compound & symmetry & functional & result & experiment \\
\hline
Mo$_3$Tc$_2$ & R-3m, no. 166 & r²SCAN+rVV10 & calculated density 10.69 g/cm³; energy of cohesion 6.21 eV atom⁻¹; Fermi-level density of states 0.889 per eV per atom & - \\
ordered K$_{0.75}$Na$_{0.25}$F & Fmm2, no. 42 & DFT (r2SCAN) & calculated density 2.57 g/cm³; E$_{hull}$ (compound itself excluded from the hull) 40 meV per atom; energy of cohesion 3.79 eV atom⁻¹ & - \\
Tl$_2$CdSiTe$_4$ & I-42m, no. 121 & r²SCAN+rVV10 & calculated density 6.99 g/cm³; E$_{hull}$ (compound itself excluded from the hull) -28 meV per atom; energy of cohesion 2.96 eV atom⁻¹ & density = 7.075 g/cm³ (tetragonal, X-ray density) \\
RbTa$_2$O$_2$Cl$_4$ & Pmm2, no. 25 & r²SCAN+rVV10 & calculated density 5.19 g/cm³; E$_{hull}$ (compound itself excluded from the hull) 162 meV per atom; energy of cohesion 5.25 eV atom⁻¹; Fermi-level density of states 0.17 per eV per atom & - \\
IrAsTe & Pmn2$_1$, no. 31 & DFT (r2SCAN) & calculated density 10.58 g/cm³; E$_{hull}$ (compound itself excluded from the hull) 23 meV per atom; energy of cohesion 4.57 eV atom⁻¹ & IrAsTe (pyrite type, Pa-3): density = 11.19 g/cm³ (298 K, X-ray density) \\
In3BO3 & P63/m & DFT (r2SCAN) & calculated density 5.97 g/cm³; energy of cohesion 4.62 eV atom⁻¹; Fermi-level density of states 0.183 per eV per atom & - \\
CaHfO$_3$ & Cmcm, no. 63 & DFT (PBE) & calculated density 6.94 g/cm³; E$_{hull}$ (compound itself excluded from the hull) 65 meV per atom; energy of cohesion 6.81 eV atom⁻¹ & - \\
Th$_2$SnPo & R-3m, no. 166 & DFT (r2SCAN) & calculated density 9.66 g/cm³; E$_{hull}$ (compound itself excluded from the hull) 38 meV per atom; energy of cohesion 5.10 eV atom⁻¹; Fermi-level density of states 0.62 per eV per atom & - \\
cubic perovskite CsGeCl$_3$ & - & r²SCAN+rVV10 & calculated density 3.61 g/cm³; E$_{hull}$ (compound itself excluded from the hull) 20 meV per atom; energy of cohesion 3.33 eV atom⁻¹ & CsGeCl3 (hexagonal): density = 3.15 g/cm³ (298 K) \\
Fe$_2$Si & P-3m1, no. 164 & DFT (r2SCAN) & calculated density 7.33 g/cm³; energy of cohesion 4.87 eV atom⁻¹; Fermi-level density of states 0.27 per eV per atom & Fe2Si (phase not stated): density = 7 g/cm³ \\
chalcopyrite CdGeP$_2$ & I-42d, no. 122 & DFT (r2SCAN) & calculated density 4.56 g/cm³; E$_{hull}$ (compound itself excluded from the hull) -17 meV per atom & density = 4.48 g/cm³ (chalcopyrite) \\
Li$_5$NCl$_2$ & P-6m2, no. 187 & DFT (r2SCAN) & calculated density 1.78 g/cm³; E$_{hull}$ (compound itself excluded from the hull) 34 meV per atom & - \\
Si$_2$B$_3$P$_3$ & R3m, no. 160 & DFT (r2SCAN) & calculated density 2.78 g/cm³; E$_{hull}$ (compound itself excluded from the hull) 164 meV per atom & - \\
HfO$_2$ & Pbcn, no. 60 & DFT (r2SCAN) & calculated density 9.51 g/cm³; E$_{hull}$ (compound itself excluded from the hull) 27 meV per atom; energy of cohesion 7.79 eV atom⁻¹ & HfO2 (phase not stated): density = 10.2 g/cm³, cohesive energy = 7.98 eV per atom (atomization enthalpy at 298 K, from measured heats, thermochemical cycle) \\
Sr$_{14}$Sn$_3$As$_{12}$ & R3, no. 146 & r²SCAN+rVV10 & calculated density 4.85 g/cm³; E$_{hull}$ (compound itself excluded from the hull) -23 meV per atom; energy of cohesion 3.80 eV atom⁻¹ & - \\
Cs2TiO3 & Cmcm & DFT (r2SCAN) & calculated density 4.28 g/cm³; E$_{hull}$ (compound itself excluded from the hull) 13 meV per atom; energy of cohesion 5.03 eV atom⁻¹ & - \\